| Formula | Symmetry | Case | Theory | Elastic strain energy [meV atom⁻¹] | Average in-plane stress (σ$_{xx}$ + σ$_{yy}$)/2 (tensile > 0) [GPa] |
|---|---|---|---|---|---|
| Tl2SnCl6 | Fm-3m | -3.6% biaxial strain in the (001) plane | DFT (PBEsol) | 7.236 | -1.360 |
| GeSi4 | R-3m | -1% biaxial strain in the (0001) plane | Tersoff (force field) | 2.728 | -2.150 |
| InGa2Sb3 | Imm2 | +2% biaxial strain in the (001) plane, other dimensions held | PET-MAD-S 1.6 (machine-learned potential) | 7.513 | 1.870 |
| AgNi | No. 166 | +2% isotropic strain within the (11$\bar{2}$0) plane | SevenNet-l3i5 (machine-learned potential) | 7.203 | 3.845 |